Calculated properties

At the DFT-PBE level, half-Heusler VCoSn (remark: doubtful) shows an average ε_∞ of 32.24 and an orientationally averaged refractive index in the long-wavelength limit of 5.678.
At the DFT-r2SCAN level, ZrGe₂Si₃O₁₂ (P1, No. 1) shows an average ε_∞ of 2.707 and an orientationally averaged refractive index in the long-wavelength limit of 1.645.
At the DFT-PBE level, the barium calcium zinc nitride BaCaZnN₂ (Cmcm, No. 63) (remark: doubtful) shows an average ε_∞ of 6.819 and an orientationally averaged refractive index in the long-wavelength limit of 2.611.
According to DFT-PBE, ilmenite-type LiAsO₃ has an average ε_∞ of 3.610, an orientationally averaged refractive index in the long-wavelength limit of 1.900 and a birefringence n_∥ − n_⊥ relative to the optic axis of -0.245.
At the DFT-PBEsol level, ordered Na₀.₂₅Li₁.₇₅O (P4̄3m, No. 215) shows an average ε_∞ of 2.974, an orientationally averaged refractive index in the long-wavelength limit of 1.724 and a birefringence n_∥ − n_⊥ relative to the optic axis of 0.000.
At the DFT-PBE level, ordered Al₀.₅Ga₁.₅O₃ (R3, No. 146) shows an average ε_∞ of 4.127, an orientationally averaged refractive index in the long-wavelength limit of 2.031 and a birefringence n_∥ − n_⊥ relative to the optic axis of -0.026.
At the DFT-PBEsol level, ordered AlSb₀.₇₅P₀.₂₅ (P4̄3m, No. 215) (remark: doubtful) shows an average ε_∞ of 11.41 and an orientationally averaged refractive index in the long-wavelength limit of 3.377.
According to DFT-PBEsol, ScGa2In3N6 (C2/m) has an average ε_∞ of 9.732 and an orientationally averaged refractive index in the long-wavelength limit of 3.120.
According to DFT-PBE, Cu₃TaSeS₃ (R3m, No. 160) has an average ε_∞ of 6.200 and an orientationally averaged refractive index in the long-wavelength limit of 2.490.
At the DFT-PBE level, the tin silicide SnSi₅ (Cm, No. 8) (remark: doubtful) shows an average ε_∞ of 14.52 and an orientationally averaged refractive index in the long-wavelength limit of 3.811.
At the DFT-PBEsol level, ScAlB₂N₄ (Pm, No. 6) shows an average ε_∞ of 6.146 and an orientationally averaged refractive index in the long-wavelength limit of 2.479.
According to DFT-PBE, NbVO5 (Pmc21) has an average ε_∞ of 5.359 and an orientationally averaged refractive index in the long-wavelength limit of 2.315.
According to DFT (LDA), Si₂CO₆ (C2, No. 5) has an average ε_∞ of 2.806.
At the DFT-PBEsol level, the lanthanum scandium aluminum oxide La₂ScAlO₆ (R3̄, No. 148) shows an average ε_∞ of 4.978, an orientationally averaged refractive index in the long-wavelength limit of 2.231 and a birefringence n_∥ − n_⊥ relative to the optic axis of -0.071.
At the DFT-r2SCAN level, wolframite InTaO₄ (P2/c, No. 13) shows an average ε_∞ of 4.495 and an orientationally averaged refractive index in the long-wavelength limit of 2.120.
At the DFT-PBEsol level, chalcopyrite LiGaTe₂ (I4̄2d, No. 122) shows an average ε_∞ of 7.577 and an orientationally averaged refractive index in the long-wavelength limit of 2.753.